LaSc$_{2}$Al$_{3}$N$_{6}$ (P3m1) | DFT (LDA) | volume: 10.3 Å³ per atom
Ni$_{2}$B (I4/mcm), -1.2% [001] uniaxial strain | TPSS | density of states within about 0.2 eV of the Fermi level: 0.617 states/eV per atom